Crystal  Space group  Method  ΔEf [eV per atom]
orthorhombic Zn2Pb3S3Se2  #44  PET-OMat-S (machine-learned potential)  -0.4
tetragonal TiGeO4  #119  RPA@r²SCAN  -2.5